DFT results

second transition state in the aqueous cleavage of the Sn-O bond of Sn(CH3)2(OH)-OSn(OH)2CH3 (a cluster model of a tin-oxo resist) by HF, 3 further explicit waters, etchant at 1 mol/L, a path on which the metal first binds the new group; at this point: 2 H transfers; ωB97M-V/SMD//B3LYP-D4; Sn–O(leaving group) Wiberg bond index: 0.55; IAO charge on the central Sn atom: 1.76 e; partial charge on the leaving oxygen from intrinsic atomic orbital analysis: -0.92 e
dissociation of adsorbed CH3C(C)NH2 into adsorbed CH3C(C)NH and H on Pt(111); r²SCAN+rVV10//rev-vdW-DF2 (remark: the same calculation in rev-vdW-DF2 missed its lab check); forward barrier E_a,fwd, referenced to the adsorbed reactant: 1.08 eV